crystal, case, theory, remark, binding energy (positive if bound) relative to interstitial H 4.8 Å into the amorphous Al2O3 (Fermi level at the VBM of monolayer WSe2) [eV], binding energy (positive if bound) relative to interstitial H 4.8 Å into the amorphous Al2O3 (Fermi level at mid-gap of monolayer WSe2) [eV], binding energy (positive if bound) relative to interstitial H 4.8 Å into the amorphous Al2O3 (Fermi level at the CBM of monolayer WSe2) [eV]
"dangling bond on oxygen bridging two aluminum atoms, with hydrogen introduced, near the interface of an amorphous Al2O3 film on a single layer of WSe2", "in the amorphous Al2O3, 1.3 Å away from interface 1", HSE06+D3(BJ), one site in one model; a lower structure may be missing; not checked against measurements, 1.08, 1.08, 0.69